With rev-vdW-DF2//r2SCAN+rVV10, we obtain for the etch step (*N)3SiF + HF(g) + H2O(g) → (*N)2SiF2 + *NH + H2O(g) (HF breaking the Si-N back bond, with H2O as the proton's relay) on NH2/NH-terminated a-Si3N4 (4.3 NH2 nm⁻², 4.3 NH nm⁻²) (Si center, neighbors before reaction F (1.61 Å), N (1.74 Å), N (1.74 Å) and N (1.75 Å), scission of the 1.74 Å bond, 1.16 nm² cell) (remark: not checked against measurements; one patch of a glass that a learned potential made; one site of one small amorphous model; the surface is metastable, as it has a lower form) a co-adsorption energy of both molecules before reaction (negative if bound) of -1.53 eV.
Calculations on the etch step (*O)SiF3 + HCl(g) + NH3(g) → *OH + NH3(g) + SiClF3(g) (HCl breaking the last Si-O back bond, with NH3 as the proton's relay; once the site has reacted with 1 HF) on α-quartz SiO2(0001) with 9.7 geminal silanols per nm² (1.44 nm² cell) with RPBE//r2SCAN+rVV10 (remark: not checked against measurements; a proton is already shared or passed in the adsorbed state) yield a co-adsorption energy of both molecules before reaction (negative if bound) of -0.62 eV.
With HSE06-D3(BJ)//r2SCAN+rVV10, we obtain for the etch step (*Ge)2(*GeH)Si(OH) + HF(g) + HF(g) → (*Ge)2SiF(OH) + *GeH2 + HF(g) (HF breaking the Si-Ge dimer bond, with a second HF as the proton's relay) on Si0.5Ge0.5(100) fully covered by OH–Si–Ge–H dimers, with the adsorbates on alternating sides of the row (Si center, neighbors before reaction O (1.66 Å), Ge (2.39 Å), Ge (2.39 Å) and Ge (2.46 Å), scission of the 2.46 Å bond, 1.22 nm² cell) (remark: not checked against measurements; one random arrangement of the alloy) a co-adsorption energy of both molecules before reaction (negative if bound) of -1.29 eV, a reaction energy (from the separated reactants to the separated products) of -1.24 eV, a reaction energy (from the separated reactants to the separated products, at the best site found) of -1.31 eV, a reaction energy (from the separated reactants to the adsorbed products, before desorption) of -1.68 eV and a desorption energy of the gaseous product of 0.44 eV.